[harmonic transition-state theory on RPBE//rev-vdW-DF2] dissociation of adsorbed HfNBr into adsorbed HfBr and N on Hf/N-terminated HfN(100): log10 of the forward rate constant in s⁻¹ (200 °C) = -23.0, log10 of the forward rate constant in s⁻¹ (300 °C) = -16.8, log10 of the forward rate constant in s⁻¹ (400 °C) = -12.4, log10 of the backward rate constant in s⁻¹ (300 °C, per site at unit coverages) = 8.2
[harmonic transition-state theory on RPBE//rev-vdW-DF2] the reaction SiH* → H* + Si* on Co/Si-terminated CoSi2(110): log10 of the forward rate constant in s⁻¹ (200 °C) = 6.4, log10 of the forward rate constant in s⁻¹ (300 °C) = 7.6, log10 of the forward rate constant in s⁻¹ (400 °C) = 8.5, log10 of the backward rate constant in s⁻¹ (300 °C, per site at unit coverages) = 11.2
[harmonic transition-state theory on rev-vdW-DF2] MoOCl4(ads) → MoOCl3(ads) + Cl(ads) on Si-terminated Mo3Si(110), N(CH3)2-precovered at 3.0 nm⁻², 1.35 nm² cell (remark: this method missed its lab check on clean surfaces' barriers; the layer rearranges into a higher form than its reference, and a lower one may exist; may be too fast, as any rise to the separated fragments isn't counted): log10 of the forward rate constant in s⁻¹ (200 °C) = 10.3, log10 of the forward rate constant in s⁻¹ (300 °C) = 10.7, log10 of the forward rate constant in s⁻¹ (400 °C) = 10.9, log10 of the reaction probability per collision from the gas (300 °C, if the layer doesn't block it) = 0.0
[harmonic transition-state theory on r2SCAN+rVV10//rev-vdW-DF2] the reaction Ir(MeCp)(cod)* → Ir(cyclo[CCH2CH2CHCHCH2CH2CH])(MeCp)* + H* on Ir(111) precovered with 3.7 N per nm², 1.61 nm² cell, cod: 1,5-cyclooctadiene (remark: the same calculation in rev-vdW-DF2 missed its lab check on clean surfaces' barriers): log10 of the forward rate constant in s⁻¹ (200 °C) = 8.6, log10 of the forward rate constant in s⁻¹ (300 °C) = 9.4, log10 of the forward rate constant in s⁻¹ (400 °C) = 10.0
[harmonic transition-state theory on rev-vdW-DF2] the reaction Mo(cyclo[CCHCHCHCH])(Cp)* → Mo(Cp)* + cyclo[CCHCHCHCH]* on Si-terminated Mo5Si3(110) (remark: this method missed its lab check on barriers): log10 of the forward rate constant in s⁻¹ (200 °C) = 4.2, log10 of the forward rate constant in s⁻¹ (300 °C) = 5.7, log10 of the forward rate constant in s⁻¹ (400 °C) = 6.8, log10 of the backward rate constant in s⁻¹ (300 °C, per site at unit coverages) = 4.9
[harmonic transition-state theory on r2SCAN+rVV10//rev-vdW-DF2] reaction Al(iPr-amd)Cl* → AlCl* + iPr-amd* on Al-terminated NiAl(100), iPr-amd: N,N'-diisopropylacetamidinate (remark: the same calculation in rev-vdW-DF2 missed its lab check on barriers; DFT didn't follow the whole path): log10 of the forward rate constant in s⁻¹ (200 °C) = 1.0, log10 of the forward rate constant in s⁻¹ (300 °C) = 3.2, log10 of the forward rate constant in s⁻¹ (400 °C) = 4.7, log10 of the backward rate constant in s⁻¹ (300 °C, per site at unit coverages) = -0.6
[harmonic transition-state theory on RPBE//rev-vdW-DF2] elementary step *CH3C(O)2CHC(CH3)O → *acac + *O over Pt(111), acac: acetylacetonate: log10 of the forward rate constant in s⁻¹ (200 °C) = 5.4, log10 of the forward rate constant in s⁻¹ (300 °C) = 6.8, log10 of the forward rate constant in s⁻¹ (400 °C) = 7.8, log10 of the backward rate constant in s⁻¹ (300 °C, per site at unit coverages) = 5.7
[harmonic transition-state theory on RPBE//rev-vdW-DF2] step Al(C2H5)3* + ZrF4* → Al(C2H5)3F* + ZrF3* on ZrAl3(110) (D0_23 structure, Al-terminated) (remark: the barrier may be too low, as DFT didn't follow the whole path): log10 of the forward rate constant in s⁻¹ (200 °C, per site at unit coverages) = 3.7, log10 of the forward rate constant in s⁻¹ (300 °C, per site at unit coverages) = 5.6, log10 of the forward rate constant in s⁻¹ (400 °C, per site at unit coverages) = 7.0, log10 of the backward rate constant in s⁻¹ (300 °C, per site at unit coverages) = 5.5